Computed values

Calculations on the reaction Ti(N(CH3)2)2NCl* → Ti(N(CH3)2)2N* + Cl* on N/Ti-terminated TiN(100) with rev-vdW-DF2 yield a r(Ti···Cl) of the scissile bond in the transition structure of 3.94 Å, a modulus of the imaginary harmonic frequency of the transition structure on a rigid slab of 66 cm^-1, a net charge on the adsorbate at the saddle point (Bader partitioning) of -1.29 e and a zero-point energy contribution to the forward activation barrier of -0.02 eV. Calculations on the reaction Al(N(CH3)2)3* + Ti(N(CH3)2)2Cl2* → Al(N(CH3)2)3Cl* + Ti(N(CH3)2)2Cl* on Al-terminated γ-TiAl(110) with rev-vdW-DF2 yield a r(Ti···Cl) of the scissile bond in the transition structure of 3.17 Å, a TS Al···Cl distance (bond formation) of 2.87 Å, a modulus of the imaginary harmonic frequency of the transition structure on a rigid slab of 138 cm^-1, a net charge on the adsorbate at the saddle point (Bader partitioning) of -2.34 e and a zero-point energy contribution to the forward activation barrier of 0.00 eV. With rev-vdW-DF2, we obtain for the reaction Ti(CH3)Cl3* + Si* → Ti(CH3)Cl2* + SiCl* on Si-terminated C49-TiSi2(021) (axes a < c < b) a r(Ti···Cl) of the scissile bond in the transition structure of 2.39 Å, a TS Cl···Si distance (bond formation) of 2.32 Å, a modulus of the imaginary harmonic frequency of the transition structure on a rigid slab of 23 cm^-1, a net charge on the adsorbate at the saddle point (Bader partitioning) of -0.22 e and a zero-point energy contribution to the forward activation barrier of -0.03 eV. Calculations on the reaction TiCl* → Ti* + Cl* on Si-terminated TiSi(210) (axes b < c < a) with rev-vdW-DF2 (remark: the saddle has no imaginary mode on a rigid slab) yield a r(Ti···Cl) of the scissile bond in the transition structure of 3.73 Å, a net charge on the adsorbate at the saddle point (Bader partitioning) of 0.10 e and a zero-point energy contribution to the forward activation barrier of -0.01 eV. With rev-vdW-DF2, we obtain for Ti(CH3)Cl* → Ti(CH3)* + Cl* on the Al-terminated Al3Ti(110) surface (remark: the program warned about an electronic state) a r(Ti···Cl) of the scissile bond in the transition structure of 3.29 Å, a modulus of the imaginary harmonic frequency of the transition structure on a rigid slab of 68 cm^-1, a net charge on the adsorbate at the saddle point (Bader partitioning) of -0.66 e and a zero-point energy contribution to the forward activation barrier of -0.02 eV.